gadolinium- and fluorine-doped tetragonal HfO$_{2}$ (space group P42/nmc) with Gd on 6.25% of the cation sites and F on 3.12% of the anion sites, fully relaxed, single Hf$_{30}$Gd$_{2}$O$_{62}$F$_{2}$ SQS by r2SCAN+rVV10 (remark: this method missed its lab check) -> energy above the polar orthorhombic phase (Pca2_1) 68.0 meV per formula unit
t-phase ZrO$_{2}$ (space group P42/nmc) with 3.12 cation% Mg and 3.12 cation% W, fully relaxed, single Zr$_{30}$MgWO$_{64}$ SQS by LDA (remark: the same calculation in r2SCAN+rVV10 missed its lab check) -> energy above the polar orthorhombic phase (Pca2_1) 5.9 meV per formula unit
monoclinic P21/c phase of Hf$_{0.5}$Zr$_{0.5}$O$_{2}$ with 3.12 cat.% Mg, a compensating O-vacancy site fraction of 1.56% and an uncompensated one of 1.56%, fully relaxed, single Zr$_{16}$Hf$_{15}$MgO$_{62}$ SQS by r2SCAN+rVV10 (remark: not checked against measurements) -> energy above the polar orthorhombic phase (Pca2_1) -30.9 meV per formula unit
monoclinic (P21/c) Hf0.5Zr0.5O2 with Ba on 3.12% of the cation sites and Ta on 6.25% of the cation sites, stress-free, one quasi-random Zr15Hf14Ta2BaO64 cell by HSE06 on r2SCAN+rVV10 geometries (remark: not checked against measurements) -> energy above the polar orthorhombic phase (Pca2_1) -56.0 meV per formula unit
tetragonal (P42/nmc) HfO2 with Al on 3.12% of the cation sites and P on 3.12% of the cation sites, stress-free, one quasi-random Hf30AlPO64 cell by HSE06 on r2SCAN+rVV10 geometries (remark: the same calculation in r2SCAN+rVV10 missed its lab check; a more distorted form of the stress-free polar phase is lower; the tetragonal cell is distorted, and is tetragonal only on average) -> energy above the polar orthorhombic phase (Pca2_1) -21.7 meV per formula unit
antipolar orthorhombic (Pbca) ZrO2 with Se on 1.56% of the anion sites, Zr$_{32}$O$_{63}$Se cell at its equilibrium lattice parameters by LDA (remark: not checked against measurements) -> energy above the polar orthorhombic phase (Pca2_1) -15.3 meV per formula unit
antipolar orthorhombic (Pbca) Hf$_{0.25}$Zr$_{0.75}$O$_{2}$ doped with 3.12 cat.% Ti, fully relaxed, single Zr$_{24}$Hf$_{7}$TiO$_{64}$ SQS by HSE06 on r2SCAN+rVV10 geometries (remark: not checked against measurements) -> energy above the polar orthorhombic phase (Pca2_1) -6.5 meV per formula unit
antipolar orthorhombic (Pbca) HfO$_{2}$ co-doped with 6.25 cat.% La and 6.25 cat.% V, fully relaxed, single Hf$_{28}$La$_{2}$V$_{2}$O$_{64}$ SQS by HSE06 on r2SCAN+rVV10 geometries (remark: not checked against measurements) -> energy above the polar orthorhombic phase (Pca2_1) 21.4 meV per formula unit
non-polar orthorhombic (Pbcn) Hf0.75Zr0.25O2 with Gd on 6.25% of the cation sites and compensating vacancies on 1.56% of the O sites, stress-free, one quasi-random Hf23Zr7Gd2O63 cell by r2SCAN+rVV10 (remark: not checked against measurements) -> energy above the polar orthorhombic phase (Pca2_1) 109.7 meV per formula unit
(Mg,W)-codoped Hf$_{0.5}$Zr$_{0.5}$O$_{2}$ in the non-polar Pbcn phase, with Mg on 3.12% and W on 3.12% of cation sites, fully relaxed, single Hf$_{15}$Zr$_{15}$MgWO$_{64}$ SQS by r2SCAN+rVV10 (remark: not checked against measurements) -> energy above the polar orthorhombic phase (Pca2_1) 66.3 meV per formula unit
monoclinic Hf$_{0.5}$Zr$_{0.5}$O$_{2}$ (P21/c) alloyed with Sr and Ta at 3.12% and 6.25% of the metal sites, respectively, fully relaxed, single Zr$_{15}$Hf$_{14}$Ta$_{2}$SrO$_{64}$ SQS by LDA (remark: not checked against measurements) -> energy above the polar orthorhombic phase (Pca2_1) -38.9 meV per formula unit
antipolar orthorhombic (Pbca) ZrO$_{2}$ co-doped with 6.25 cat.% Y and 3.12 cat.% W, fully relaxed, single Zr$_{29}$Y$_{2}$WO$_{64}$ SQS by LDA (remark: not checked against measurements) -> energy above the polar orthorhombic phase (Pca2_1) -14.2 meV per formula unit
monoclinic Hf$_{0.5}$Zr$_{0.5}$O$_{2}$ (P21/c) alloyed with La and P at 3.12% and 3.12% of the metal sites, respectively, fully relaxed, single Hf$_{15}$Zr$_{15}$LaPO$_{64}$ SQS by r2SCAN+rVV10 (remark: not checked against measurements) -> energy above the polar orthorhombic phase (Pca2_1) -14.5 meV per formula unit
monoclinic (P21/c) ZrO2 with N on 1.56% of the anion sites and H on 1.56% of the anion sites, stress-free, Zr32O62NH cell by PBEsol (remark: not checked against measurements) -> energy above the polar orthorhombic phase (Pca2_1) -59.1 meV per formula unit
antipolar Pbca phase of Hf$_{0.5}$Zr$_{0.5}$O$_{2}$ with 1.56% of anion sites occupied by C and 1.56% of O sites left vacant for charge compensation, fully relaxed, single Hf$_{16}$Zr$_{16}$CO$_{62}$ SQS by HSE06 on r2SCAN+rVV10 geometries (remark: not checked against measurements) -> energy above the polar orthorhombic phase (Pca2_1) -6.6 meV per formula unit
t-phase HfO$_{2}$ (space group P42/nmc) with 3.12 cation% Y and 3.12 cation% P, fully relaxed, single Hf$_{30}$YPO$_{64}$ SQS by r2SCAN (remark: the same calculation in r2SCAN+rVV10 missed its lab check; the tetragonal cell has distorted in this method) -> energy above the polar orthorhombic phase (Pca2_1) -9.2 meV per formula unit